Computed values

At the r2SCAN+rVV10 level, a 2-atom Ni cluster on Si(111), with one H on each top Si atom (lowest form found, including any reaction with the surface) (remark: an atom lies within the surface; the lowest form lies wholly beneath the top layer; it reacts with the surface, and a lower structure may well be missing) shows a shortest interatomic distance to Si in the surface of 2.28 Å.